Calculated properties

Calculations on a regular Sn-Al bond near the interface of amorphous Al2O3 on SnO(001) (SnO side of interface 1, d = 0.7 Å) with TASK (remark: one site in one model; shallow levels aren't counted) yield a charge state stable throughout the band gap of SnO of 0.00 e.